DFT results

crystal; space group; system; theory; remark; result
a-InGaZnO4 (6.9 OH/nm²); -; band of the O-H stretch of hydrogen-bonded OH bonded to Ga and In (one mode per cell) at the reacting site before the step O-H* + O-SiH2(NHtBu)* → (O)2SiH2* + tBuNH2 (earlier: SiH2(NHtBu)2 binds at O-H and loses NHtBu as tBuNH2), 1.2 nm² cell; r²SCAN+rVV10; "such values missed their lab check in r2SCAN+rVV10; one small patch, and a learned potential made the glass"; "harmonic vibrational frequency 3205 cm-1; harmonic frequency with H replaced by D 2339 cm-1"
clean AlN(10-10); -; ordered monolayer of the carboxylic acid C3H6O2 (R-COOH → RCOO* + H*, R = ethyl, H* on a surface anion), 3.24 molecules per nm², 1 per cell; rev-vdW-DF2; -; "average number of bonds to the surface 2 per molecule; mean molecule–substrate oxygen–aluminum bond distance 1.88 Å"
rutile TiO2; P42/mnm; Tc on Ti's site, charge +3; r2SCAN meta-GGA; -; "average partial charge from Bader analysis of 5 oxygen atoms 1.8 Å away from the defect center -0.99 e; QTAIM charge of a single O atom 2.1 Å away from the defect centre -1.13 e; average partial charge from Bader analysis of 2 titanium atoms 3.1 Å away from the defect center 2.32 e; average partial charge from Bader analysis of 3 oxygen atoms 3.4 Å away from the defect center -1.16 e; average partial charge from Bader analysis of 3 oxygen atoms 3.5 Å away from the defect center -1.15 e; QTAIM charge of a single O atom 3.6 Å away from the defect centre -1.16 e"
tetragonal (P42/nmc) ZrO2 with N on 1.56% of the anion sites and H on 1.56% of the anion sites; -; stress-free, Zr32O62NH cell; r²SCAN+rVV10; not checked against measurements; "shortest cell edge in the pseudocubic setting 5.081 Å; middle pseudocubic lattice parameter 5.083 Å; longest pseudocubic axis 5.197 Å"
α-Al2O3; R-3c; Ca on Al's site next to Si on Al's site, charge +2, spin 1, about C1 symmetry, nucleus: Al with 6 O at 1.80 to 2.15 Å, 5.86 Å from the atom with the most spin; HSE06 hybrid DFT; -; "aluminum-27 nuclear quadrupole coupling eQV_zz/h -7.06 MHz; η 0.86; Voronoi atomic spin population ρ -0.006 electrons; atomic s spin population ρs (PAW sphere) -0.003 electrons; Np↑ − Np↓ in the atom's PAW sphere -0.004 electrons; integrated d spin density inside the atomic PAW sphere -0.001 electrons"
diamond(111), with one H on each top C atom; -; ordered monolayer of the alkyne C14H26 (C-H* + R-C≡CH → C-CH=CHR*, R = dodecyl), 5.21 molecules per nm², 2 per cell; r²SCAN+rVV10 on rev-vdW-DF2 geometries; not checked against measurements; monolayer formation energy per molecule from the uncoated substrate and the vapor (negative values favorable) -2.25 eV
(10-10) face of beta-Si3N4 carrying 4.5 NH2 and 4.5 NH groups per square nanometer; -; "etch step (*N)Si(OH)3 + H2O(g) → *NH + Si(OH)4(g) (H2O breaking the last Si-N back bond; once the site has reacted with 2 H2O; the site also has a dative bond to *NH2), 1.32 nm² cell"; r²SCAN+rVV10; not checked against measurements; "adsorption energy of the pre-reaction complex (negative if exothermic) -0.75 eV; E(separated products) − E(separated reactants) -0.21 eV; E(adsorbed products) − E(separated reactants) -1.64 eV; desorption energy E_des of the volatile product 1.43 eV"
polar orthorhombic (Pca21) HfO2 with Mg on 6.25% of the cation sites and Nb on 12.5% of the cation sites; -; stress-free, one quasi-random Hf26Nb4Mg2O64 cell, uniform polarization reversal with the polar and spacer layers swapping roles; GGA-PBEsol; "the same calculation in r2SCAN+rVV10 missed its lab check; real films switch at far lower fields"; "homogeneous-switching coercive field from the path's steepest slope, forward 10.0 MV/cm; intrinsic coercive field for backward switching, from the steepest slope of the energy path 13.1 MV/cm"
O2 adsorbed on GaN(10-10) whose surface Ga and N atoms each bind a single F and a single H, respectively; -; coverage 1.01 per nm², reacted: split into NOH (with NH from the surface, unbound) and O (on Ga), 1 O-O bond opened; ωB97M-V//r²SCAN+rVV10; "not checked against measurements; other products may be lower"; adsorption energy of the reacted state relative to the gas-phase molecule (negative if exothermic) -1.38 eV
layered hexagonal GaN doped with 33.3 cat% Gd, held flat; -; clamped to the wurtzite phase's (0001) plane at -3% biaxial strain, one quasi-random Ga32Gd16N48 cell; GGA-PBEsol; not checked against measurements; total energy relative to the wurtzite-structure film 399.2 meV per formula unit
Re; P6_3/mmc; F–vacancy complex, F next to 3 Re; r2SCAN meta-GGA; -; "smallest ħω of the three localized F modes in a rigid host lattice 40 meV; intermediate ħω of the three localized F modes in a rigid host lattice 40 meV; highest F vibrational frequency ħω in the rigid-lattice approximation 45 meV"
interstitial H atom in the vicinity of the a-Al2O3/a-SiO2 interface; -; 4.7 Å into the amorphous SiO2 from interface 1, bonded to 1 O at charge +1, bonded to 1 Si at charge -1, Fermi level at the VBM of amorphous Al2O3, against H2 molecules; HSE06 hybrid DFT; "one site in one model; not converged with the cell's size; not checked against measurements"; formation energy (q = -1) 5.24 eV
aqueous oxidation of the Ge-Si bond of Ge(OH)-Si at a corner of a ten-atom cage cut from silicon and capped with H, as on a (111) face, with Si elsewhere (a cluster model of SiGe) by H2O2; -; 3 further explicit waters, etchant at 1 mol/L, multistep oxidation; ωB97M-V/SMD//B3LYP-D4; this method missed its lab check; "G(reactant complex) − G(separated reactants) at 25 °C 19.4 kJ mol⁻¹; ΔG_TS1 vs. isolated reactants (Si–O bond making plus 3 H transfers, T = 25 °C) 78.3 kJ mol⁻¹; free energy of INT1 (bond still intact) relative to isolated reactants at 25 °C 68.6 kJ mol⁻¹; G(TS2) − G(separated reactants) for the Ge–Si bond-breaking step at 25 °C 81.8 kJ mol⁻¹; free energy of INT2 (bond broken, no replacement group bound) with respect to the isolated reactants at 25 °C 54.6 kJ mol⁻¹; Gibbs energy of the third transition state relative to the separated reactants (Ge-O forms, O-O breaks and 2 H transfers, 25 °C) 86.5 kJ/mol"
gallium zinc oxide (amorphous, 2 Ga per 1 Zn); -; "Zn atom (bonded to 4 O; 3.54 Å from the defect) at interstitial H (charge +1; as a hydroxyl; nearest metals Zn at 2.3 Å, Ga at 2.4 Å, Ga at 2.9 Å, Zn at 3.0 Å and Ga at 3.1 Å)"; HSE06 on r²SCAN geometries; "such values missed their lab check; a learned potential made the glass; includes a lasting rearrangement of the glass"; ⁶⁷Zn quadrupolar coupling constant C_Q 38.5 MHz
bixbyite In2O3; Ia-3; Ga on In's site next to interstitial O, charge +1, spin 1/2, on the In site with 6 O at a mean 2.19 Å, about C1 symmetry, nucleus: In with 5 O at 2.07 to 2.20 Å, 2.96 Å from the atom with the most spin; r²SCAN on HSE06 geometries; -; "e²Qq/h of ¹¹⁵In -132 MHz; Voronoi atomic spin population ρ 0.003 electrons"
pseudomorphic Si0.5Ge0.5 layer on the Si(001) substrate; -; "Si atom (bonded to 2 Si at 2.37 to 2.49 Å and 1 Ge at 2.44 Å; 1.9 Å from the defect's centre; 3.6 Å into the Si0.5Ge0.5 from the interface) at a Si vacancy (charge -2; 4.9 Å into the Si0.5Ge0.5 from the interface) in a stack"; r²SCAN ΔSCF on HSE06 geometries; "atoms' shifts narrowly missed their lab check; one small model of the interface; the frozen core made Si's shifts 12% too large in test molecules"; Si 2p core-level shift (CLS) from the mean binding energy inside the Si0.5Ge0.5 in the absence of the defect -0.40 eV
aqueous oxidation of the Ge-Si bond of Ge(OH)2-Si on an edge of a ten-atom cage cut from silicon and capped with H, as on a (100) face, with Si elsewhere (a cluster model of SiGe) by H2O2; -; 3 further explicit waters, etchant at 1 mol/L, multistep oxidation; ωB97M-V/C-PCM//B3LYP-D4; this method missed its lab check; "G(reactant complex) − G(separated reactants) at 25 °C 10.2 kJ mol⁻¹; ΔG_TS1 vs. isolated reactants (Si–O bond making plus 2 H transfers, T = 25 °C) 79.4 kJ mol⁻¹; free energy of INT1 (bond still intact) relative to isolated reactants at 25 °C 57.3 kJ mol⁻¹; free energy of INT2 (bond broken, no replacement group bound) with respect to the isolated reactants at 25 °C 42.5 kJ mol⁻¹; Gibbs energy of the third transition state relative to the separated reactants (Ge-O forms, O-O breaks and 2 H transfers, 25 °C) 78.5 kJ/mol; relative Gibbs energy of the post-reaction complex (25 °C, separated reactants as zero) -421.1 kJ mol⁻¹"
zinc blende GaN co-doped with 16.7% Sr and 16.7% Si on the cation sites; -; stress-free, one quasi-random Ga32Sr8Si8N48 cell; r²SCAN+rVV10; -; cell volume normalised by the number of cation sites 24.35 Å^3
(111) crystal plane of beta-phase PbF2, as a surface; -; reaction Pb* + 2 F* + pyridine(g) → Pb vacancy + PbF2(py)(g) (py = pyridine) at a top Pb atom (originally bonded to 7 F), 1.35 nm² cell; rev-vdW-DF2//r²SCAN+rVV10; "not checked against measurements; the vacancy's form may be peculiar to r2SCAN+rVV10"; overall reaction energy, normalised to the number of atoms removed 2.42 eV
(101) surface of α-cristobalite SiO2 with 4.9 Q³ silanols/nm²; -; band of the Si-O stretch of OH bonded to Hf and Si (one mode per cell) at the reacting site before the step O-HfCl3* + iPrOH → O-HfCl2(OiPr)* + HCl (earlier: HfCl4 binds at O-H and loses Cl as HCl), 1.6 nm² cell; GGA-PBEsol; -; d_avg of the bonds involved in the stretching mode 1.685 Å
amorphous In-Zn oxide (In:Zn = 2:1); -; "In atom (bonded to 5 O; 3.40 Å from the defect) at an O vacancy (charge +2; the missing O was bonded to 3 In; nearest metals In at 2.0 Å, In at 2.0 Å, In at 2.2 Å, In at 3.4 Å and In at 3.4 Å)"; HSE06 on r²SCAN geometries; "such values missed their lab check, which had only other elements; a learned potential made the glass"; C_Q (e²qQ/h) of ¹¹⁵In 158 MHz
aqueous oxidation of the Si-Sb bond of Si(OH)3-SbH2 (a cluster model of antimony-doped silicon) by H2O2; -; 3 further explicit waters, etchant at 1 mol/L, multistep oxidation; r²SCAN-D4/SMD//B3LYP-D4; this method missed its lab check; "ΔG‡ at 25 °C (maximum rise in G from the reactants or any prior minimum) 53.6 kJ mol⁻¹; log10 of the Eyring rate constant per bond (s⁻¹) at 25 °C and 1 M etchant 3.4"
fluorinated m-HfO2(-111) (18.3 F/nm²); -; one impact of a neutral 25 eV He atom, incident along the normal, on a line that passes 1.14 Å from F 1.0 Å above the top and 1.30 Å from Hf 0.5 Å below the top, slab at 0 K, at the moment of the greatest force on the projectile; r²SCAN molecular dynamics; "the slab is thin for this impact; one trajectory, not a mean"; projectile depth below the topmost host atom (negative if above) 4.47 Å
gaseous CH3CH2N(CH3)CH3; -; -; PBE0-D3(BJ); -; "minimum C-H distance 1.090 Å; maximum carbon–hydrogen bond distance 1.11 Å; C-C distance 1.51 Å; minimum C-N distance 1.440 Å; maximum carbon–nitrogen bond distance 1.45 Å"